{"compound": "reactant-side complex (HF + Si(OCH3)(OSiH3)3 → CH3OH + SiF(OSiH3)3, gas phase)", "system": "singlet; second reactant: a molecular model of a methoxy group; surface modeled: silica", "method": "ωB97M-V//ωB97X-D3(BJ)", "remark": "not checked against measurements", "relative enthalpy ΔH at 298 K (isolated reactants taken as zero) [kJ/mol]": -34.1}
{"compound": "β-Si3N4(0001) surface terminated with 6.0 NH2 and 6.0 NH per nm²", "system": "band of the Si-C stretch of CH3 bonded to Si (mixed with the skeletal bend at Si bonded to C and three N; rock of CH3 bonded to Si; the lower in wavenumber of 2 such; one mode per cell) at the reacting site after the step N-H* + SiMe2(NMe2)2 → N-SiMe(NMe2)2* + CH4, simulation cell of 1.5 nm²", "method": "DFT (PBEsol)", "remark": "such values missed their lab check in r2SCAN+rVV10; the product may have lower forms", "vibrational frequency in the harmonic approximation [1/cm]": 700}